First-principles data

| Crystal | Space group | System | Theory | Result |
|---|---|---|---|---|
| Ga3ZnY3Ge2 | #157 | neutral Ge vacancy defect, calculated in a cell of 27 atoms | r2SCAN meta-GGA | avg. 1NN radial relaxation around the defect (+ outward, − inward) -0.056 angstrom; maximum host-atom displacement Δr_max 0.115 angstrom |
| BiAgCa(10-10) surface | #186 | 8.3 Å thick film | GGA-PBEsol | calculated bandgap energy 0.0 eV |